Simulation summary

| compound | space group | system | theory | remark | result |
|---|---|---|---|---|---|
| ZrTi3Nb3 | - | (001) film, about 15 Å thick (on the ordered crystal's own axes), with Ta for the outermost Zr | DFT-PBEsol | - | mean nearest-neighbour (NN) spacing 2.698 angstrom; thickness excluding van der Waals radii 13.28 angstrom; distance from a substituent to the closest unsubstituted atom of the slab 2.613 angstrom |
| ZrNi6Si6 | P6/mmm | - | DFT-PBEsol | - | density 6.499 g/cm3; mean nearest-neighbour (NN) spacing 2.369 angstrom; cell length a 4.896 angstrom; c-axis lattice parameter 7.532 angstrom; Ni–neighbour distance averaged over the 10 closest atoms 2.430 angstrom |
| C2HfN4Ti5 | Pmm2 | Mn at the Ti position (site 5 of 5), 1 out of 20 | DFT-r2SCAN | doubtful | density of states N(E) averaged over approximately EF ± 0.4 eV 0.325 states/eV per atom; net magnetic moment of the simulation cell (spin only) 4.354 μB; largest atomic spin magnetic moment 4.003 μB |
| As4HfPd4TiZr | P1 | neutral Zr self-interstitial, 33-site supercell, all Δμ = 0 relative to the elemental phases | DFT-HSE06 | doubtful: it includes the strain energy of another functional's geometry | E_form -1.73 eV |
| AgCaScSrTe4 | P2/m | - | DFT-HSE06 | - | density 5.359 g/cm3; mean nearest-neighbour (NN) spacing 3.035 angstrom; cell length a 7.561 angstrom; lattice constant b 4.409 angstrom; c-axis lattice parameter 7.791 angstrom; conventional unit cell angle β 109.3 degrees |
| AlAsInSb (100) | Pmmn | slab thickness = 7.5 Å | DFT-PBEsol | - | mean nearest-neighbour (NN) spacing 2.693 angstrom; height difference between the highest and lowest nuclei in the film 5.796 angstrom; minimum interatomic distance 2.553 angstrom |
| CrRh4CuGa2 | P4/mmm | - | PBEsol+DMFT | - | largest persistent d-electron local moment in the paramagnet 2.930 μB; maximum short-time (τ = 0) d-shell moment 3.267 μB |
| Mo6Ta5W | Immm | neutral Mo vacancy (next to 7 Ta and 1 W), periodic cell with 24 atoms | N12 | - | density of states N(E) averaged over approximately EF ± 0.4 eV 0.776 states/eV per atom |